Ta3Te4S2, atomically thin sheet / DFT-r2SCAN / density of states within about 0.4 eV of the Fermi energy: 0.493 states/eV per atom
rhodium monoboride (P63/mmc, no. 194), neutral C_i, cell size N_atoms = 32 / DFT-PBEsol / density of states within about 0.4 eV of the Fermi energy: 0.214 states/eV per atom
Pt3Ni3Sb2 (P-4m2, no. 115), neutral V_Sb (next to 4 Ni and 8 Pt), cell size N_atoms = 32 / DFT-PBEsol / density of states within about 0.4 eV of the Fermi energy: 0.719 states/eV per atom
YCI, sheet / DFT (LDA) / density of states within about 0.4 eV of the Fermi energy: 0.246 states/eV per atom
HfZr4N5 (R-3m) / optB88-vdW / density of states within about 0.4 eV of the Fermi energy: 0.331 states/eV per atom
fcc lead / SCAN (remark: doubtful) / density of states within about 0.4 eV of the Fermi energy: 0.481 states/eV per atom
B2 MgTl (Pm-3m), neutral Tl interstitial, 32-atom cell / DFT-PBEsol / density of states within about 0.4 eV of the Fermi energy: 0.386 states/eV per atom
AgLi5AlSn (R3m, no. 160) / DFT-PBEsol / density of states within about 0.4 eV of the Fermi energy: 0.326 states/eV per atom
In3AsSb2 (P3m1, no. 156) / LAK (remark: doubtful) / density of states within about 0.4 eV of the Fermi energy: 0.025 states/eV per atom
MgAl2 (Fd-3m), neutral Mg vacancy, 48-atom cell / DFT-PBEsol / density of states within about 0.4 eV of the Fermi energy: 0.436 states/eV per atom
NiAs-type MnSb (P63/mmc) / PW91 / density of states within about 0.4 eV of the Fermi energy: 0.681 states/eV per atom / spin polarization near the Fermi level: -16.86 % / maximum atom-resolved spin moment: 3.140 μB; vs observed: ordered moment = 3.3 μB (NiAs type, powder, for Mn, 293 K, magnetic form factor extrapolated to zero scattering vector, neutron diffraction)
HfZrS2Te2 (Pm), neutral S vacancy (next to 2 Hf and 1 Zr), 24-atom cell / rev-vdW-DF2 / density of states within about 0.4 eV of the Fermi energy: 0.430 states/eV per atom
TiTaAl6 (Cmmm, no. 65), neutral N_i, cell size N_atoms = 32 / DFT-PBE / density of states within about 0.4 eV of the Fermi energy: 0.306 states/eV per atom
Ti2NbMoN4 (P-3m1, no. 164) / rev-vdW-DF2 / density of states within about 0.4 eV of the Fermi energy: 0.592 states/eV per atom
hafnium silicon telluride (P4/nmm, no. 129), Zr_Hf, 25% Zr substitution / DFT (LDA) / density of states within about 0.4 eV of the Fermi energy: 0.240 states/eV per atom
WTi3Si2Ge2 (Pm) / DFT-PBEsol / density of states within about 0.4 eV of the Fermi energy: 0.600 states/eV per atom